## K2MoOF5 (space group I4mm)
optB88-vdW results
remark: doubtful
conduction-band effective mass: 7.09 m0